First-principles data

| Crystal | Symmetry | System | Theory | Remark | Result |
|---|---|---|---|---|---|
| La4N2O | R-3m, No. 166 | - | r²SCAN | - | lattice constant a 3.671 Å; lattice parameter c 38.38 Å; crystal density 6.668 g/cc; avg. NN distance rNN 2.567 Å; shortest interatomic distance 2.538 Å |
| BeS3Te2Zn4 | R3m, No. 160 | Ag substituting for Zn (site 3 of 4), 25% Ag | r²SCAN | doubtful: the cells may be in different spin or electronic states, so their differences needn't come from the stated change | calculated largest spacing between adjacent energy levels near the Fermi level 0.409 eV |
| BaFeSi3 | I4mm, No. 107 | neutral Fe-site vacancy, 25-atom cell | r²SCAN | - | mean radial shift ⟨Δr⟩ of the defect's first neighbours (negative if inward) 0.533 Å; max. displacement of host atoms 0.566 Å |
| CoGaGe | P4/nmm, No. 129 | (1 0 0) face, 7.8 Å film | GGA-PBEsol | - | avg. NN distance rNN 2.356 Å; separation of the film's two opposite outermost atomic planes 6.327 Å; shortest interatomic distance 2.292 Å |
| AuCsS | Cmcm, No. 63 | Sb substituting for S, 1 in 8 | GGA-PBEsol | - | net μ_spin per cell 1 μ_B; maximum local spin moment 0.256 μ_B |
| fluorite-type PtSn2 | Fm-3m | Mn substituting for Sn, 1 in 16 | GGA-PBEsol | doubtful | substitution energy 0.7 eV |
| chalcopyrite zinc germanium diarsenide | - | Fe substituting for Zn, 1 in 8 | TASK | - | net μ_spin per cell 3.997 μ_B; maximum local spin moment 3.442 μ_B |
| CoMn8 | I4/mmm, No. 139 | - | MEAM (force field) | not the ground state | atomic volume 12 Å³ per atom |
| Ag3Al2Ga | Pmmn, No. 59 | (0 1 0) face, 4.4 Å film | GGA-PBEsol | doubtful | workfunction 4.4 eV |
| SbZr2 | I4/mmm, No. 139 | (1 0 0) face, 8.2 Å film | r²SCAN | - | workfunction 3.7 eV |
| Li2S4ThTl2 | C2/m, No. 12 | neutral S-on-Tl antisite, 36-atom cell, from the pure elements | GGA-PBEsol | - | defect formation enthalpy ΔHf 2.0 eV |
| FeSbSe | P21/c, No. 14 | (0 1 0) face, 12.1 Å film | WC | - | CBM depth below vacuum 4.4 eV |
| cadmium(II) sulfide (CdS) | R3m, No. 160 | Bi substituting for S (site 3 of 3), 1 in 12 | GGA-PBEsol | doubtful: the moment doesn't fit the electron count, so bands are partly filled on this k-mesh | calculated energy gap between occupied and unoccupied states 0.000 eV |
| NaBa3Ru2O9 | P-3m1 | Cs substituting for Ba (site 1 of 2), 1 in 6 | vdW-DF | doubtful: it includes the strain energy of another functional's geometry | substitution energy 4.2 eV |
| Cu3ScY2 | P4/mmm, No. 123 | (1 1 0) face, 9.5 Å film | GGA-PBEsol | - | surface energy per unit area 1.2 J/m2 |
| F8SiSr2 | C2/m, No. 12 | (0 0 1) face, 8.7 Å film | r²SCAN | doubtful | calculated minimum vertical band gap 6.296 eV |
| Al2V5 | C2/m, No. 12 | (0 0 1) face, 6.6 Å film | r²SCAN-L | - | calculated bandgap 0.0 eV |
| Hf3Si2 | P4/mbm, No. 127 | Ni substituting for Hf (4-fold site), 1 in 18 | HSE | doubtful: it includes the strain energy of another functional's geometry | substitution energy 1.6 eV |
| HfO4V | C2/m, No. 12 | - | GGA-PBEsol | - | calculated energy gap between occupied and unoccupied states 0.251 eV |
| MgNiRhZr | F-43m, No. 216 | neutral Zr-on-Mg antisite, 32-atom cell, from the pure elements | SCAN | doubtful: it includes the strain energy of another functional's geometry | defect formation enthalpy ΔHf -0.3 eV |
| Sn2SrTe3 | Pmc21, No. 26 | Bi substituting for Sn (6-fold site), 1 in 8 | LDA | doubtful: the moment doesn't fit the electron count, so bands are partly filled on this k-mesh | net μ_spin per cell 0.665 μ_B; maximum local spin moment 0.141 μ_B |
| Mg2O7Zn5 | C2/m, No. 12 | Ga substituting for Zn (site 1 of 3), 1 in 15 | vdW-DF2 | doubtful: it includes the strain energy of another functional's geometry | substitution energy 1.3 eV |
| SnTiZr | I4/mmm, No. 139 | (1 0 0) face, 4.0 Å film | HISS | doubtful | net spin moment 0.6 μB per atom |
| AgSnSiGeTe4 | P2/m | - | GGA-PBEsol | - | calculated bandgap 0.0 eV |